First-principles data

## Ca2MnNbO6 [P1]
DFT-r2SCAN results
net magnetic moment: 0.4 μB/atom

## Ti2V3P5 [C2221]
r2SCAN+rVV10 results
volume: 15 Å³/atom

## CaYNTe [R3m]
r2SCAN+rVV10 results
bulk modulus: 83 GPa

## CuNbO4 [P21/c]
DFT-r2SCAN results
formation energy: -1.9 eV/atom

## SrCu3O4 [P4/mmm], transition: Néel
HSE06 fit to orders results
Curie-Weiss temperature by the fit to orders in HSE06: -465 K

## V2NiCu [I4/mmm]
DFT-r2SCAN results
largest atomic moment: 0.85 μB
magnetisation: 0.00 T
size of the spin polarisation at Fermi level: 0.00 %
lead of parallel spins over the best other order: -16 meV per magnetic atom

## CsPt2In [C2/c], (100) surface plane
DFT-r2SCAN results
work function: 1.9 eV

## Li2CuScN2 [P-4m2]
DFT-PBEsol results
density: 4.07 g/cm³
energy above competing phases: 317 meV/atom

## MgW2MoN6 [P63/mmc]
DFT-HSE06 results
theoretical band gap: 1.6 eV

## Ti8N9 [P-3m1], no spin
DFT-r2SCAN results
formation energy: -1.8 eV/atom

## Er4Fe2NiCuC4 [P42/mmc]
DFT-r2SCAN results
density: 8.75 g/cm³
energy above competing phases: 25 meV/atom
states at Fermi level: 0.24 per eV per atom

## Ag11Au5Te8 [C2]
DFT-HSE06 results
theoretical least direct gap: 0.65 eV

## UZrMo4 [R3m]
DFT-r2SCAN results
volume: 19 Å³/atom

## MgVCrCuZnSn [P1]
DFT-r2SCAN results
volume: 16 Å³/atom

## AgGa3As2Se2 [P-4m2]
DFT-HSE06 results
theoretical least direct gap: 0.94 eV

## TiV2N3 [Immm]
DFT-r2SCAN results
volume: 9 Å³/atom